Q: What does r2SCAN+rVV10 on rescaled r2SCAN geometries give for Cl bound to a monovacancy in cubic V (space group Im3̄m) (vacancies in equilibrium, under 1 bar each of HCl and H2, if no compound forms) (remark: not checked against measurements; run without spin, though r2SCAN would give the crystal moments)?
A: The log10 of the chlorine solubility (atoms per host atom) at 100 °C is -27.4, the log10 of the chlorine solubility (atoms per host atom) at 400 °C is -16.8 and the log10 of the chlorine solubility (atoms per host atom) at 800 °C is -11.8.

Q: What does PBEsol on rescaled r2SCAN geometries give for interstitial Cl in IrO2 (space group P42/mnm) (Cl takes a site of O and pushes that atom out, under 1 bar of Cl2, if no compound forms) (remark: not checked against measurements)?
A: The log10 of the chlorine solubility (atoms per host atom) at 100 °C is -86.1, the log10 of the chlorine solubility (atoms per host atom) at 400 °C is -49.5 and the log10 of the chlorine solubility (atoms per host atom) at 800 °C is -32.5.